Simulation summary

With r²SCAN, we obtain for antipolar Pbca-Hf0.5Zr0.5O2 with 6.25% of the host cations replaced by silver and 4.69% of the oxygen sites left vacant to compensate (σ = 0, single SQS configuration, Hf15Zr15Ag2O61) (remark: not checked against measurements) a shortest lattice parameter of the pseudocubic cell of 5.018 Å, an intermediate edge length of the pseudocubic cell of 5.127 Å and a pseudocubic long-axis length of 5.249 Å. Calculations on C6H6-precovered Mo(110) (1.7 C6H6 per nm²) with adsorbed CH3CH2OH (simulation cell of 1.75 nm² in the surface plane) with r2SCAN+rVV10//rev-vdW-DF2 (remark: the same calculation in rev-vdW-DF2 missed its lab check on clean surfaces) yield a chemisorption or physisorption energy (negative if bound) of -0.87 eV. Calculations on S on Si's site next to interstitial Ni in diamond cubic Si (Fd-3m) (charge +1, spin 1/2, about C1 symmetry, nucleus: Si with 4 Si at 2.34 to 2.36 Å, 7.01 Å from the atom with the most spin) with DD-PBE0 on HSE06 geometries (remark: the isotropic part lacks core polarization) yield an isotropic part of the ²⁹Si hyperfine tensor of -14.9 MHz and a ²⁹Si anisotropic hyperfine parameter b (with A∥ = a + 2b) of -0.71 MHz. Calculations on the In_Ga–O_i pair in beta-Ga2O3 (C2/m) (charge -1, spin 1/2, on the Ga site with 6 O at a mean 2.00 Å, about C1 symmetry, nucleus: In with 7 O at 2.10 to 2.29 Å, part of the defect, 2.29 Å from the atom with the most spin) with HSE (remark: this charge is never the stable one; the isotropic part lacks core polarization) yield an A_iso(¹¹⁵In) of -162 MHz and an axial component of the ¹¹⁵In hyperfine tensor, (A∥ − a_iso)/2 of -4.65 MHz.